Computed values

## TiCu4 (Pnma), (100) surface, 8.9 Å film
EAM (force field) results
surface energy: 1.6 J m-2

## GaRh2CaGe (No. 129), (100) face, 4.1 Å film
PET-OMAD-S (machine-learned potential) results
surface energy: 1.2 J m-2

## Au8Sb, (110)-oriented film, about 13 Å thick, with Ag for the outermost Au
DFT-HSE06 results
density of states within about 0.2 eV of the Fermi energy: 0.277 states/eV per atom

## IrAgCu6 (P4/mmm), neutral Cu-on-Ag antisite, 32-atom cell, from the pure elements
r2SCAN+SOC results
remark: doubtful: it includes the strain energy of another functional's geometry
defect formation enthalpy ΔHf: -0.2 eV